Calculated properties

With HSE, we obtain for As_i in cubic InP (#216) a distance from the As atom to its nearest neighbour, P (charge +3) of 2.47 Å.